Calculated properties

When orthorhombic Au<sub>2</sub>CdGeS<sub>4</sub> [Pmn2<sub>1</sub>] is calculated with r2SCAN, the electron effective mass is 0.49 m_e.
When C4H5N3O2 [P1] (at 4 GPa) is calculated with vdW-DF-cx (remark: doubtful), the electron effective mass is 2.47 m_e.